- Nb3WVC5 (R3m), neutral Nb_V, 40-atom supercell, elemental reference states: PET-MAD-S 1.6 (machine-learned potential) energy of formation -0.39 eV
- Yb2CdS4 (I41/amd), neutral Cd-on-S antisite, 28-atom cell, from the pure elements: r2SCAN (remark: doubtful: a label or description may not fit the structure that was computed) energy of formation 0.96 eV
- NbPtCu4 (F-43m), neutral Vac_Cu, 24-atom supercell, elemental reference states: rev-vdW-DF2 (remark: doubtful: it includes the strain energy of another functional's geometry) energy of formation 0.57 eV
- Sc6AlN7 (C2/m), neutral Vac_N (site 4 of 4), 42-atom supercell, elemental reference states: PBEsol energy of formation 2.85 eV
- Zr4InTe8 (R-3m), neutral C_i, 26-atom supercell, elemental reference states: PET-OMAD-S (machine-learned potential) energy of formation 1.86 eV
- BaRhAl6 (P4/mmm), neutral Vac_Al (next to 3 Al and 2 Rh), 32-atom supercell, elemental reference states: optPBE-vdW (remark: doubtful) energy of formation 2.18 eV
- Sc3Pd2In4 (P-6), neutral Sc-on-In antisite (9-fold site), 27-atom cell, from the pure elements: r2SCAN energy of formation 1.45 eV
- Zr3Ti3Ge2P (P-62m), neutral Vac_Ti, 27-atom supercell, elemental reference states: HSE06 (remark: doubtful: it includes the strain energy of another functional's geometry) energy of formation 3.34 eV
- Ta3W (R-3m), neutral Ta_W, 32-atom simulation cell, W-rich chemical potentials: vdW-DF-C09 (remark: doubtful: it includes the strain energy of another functional's geometry) energy of formation 0.10 eV
- CsNiF3 (R3m), neutral Cs vacancy (site 1 of 2), 30-atom cell, from the pure elements: r2SCAN energy of formation 5.70 eV
- ordered Ge1.5Si3.5C (P3m1), neutral C_Si (site 1 of 7), 48-atom supercell, elemental reference states: PET-OMAD-S (machine-learned potential) energy of formation 0.88 eV
- Y8Ge3PS4 (R-3m), neutral Y interstitial, 32-atom cell, from the pure elements: optB88-vdW (remark: doubtful: it includes the strain energy of another functional's geometry) energy of formation 4.02 eV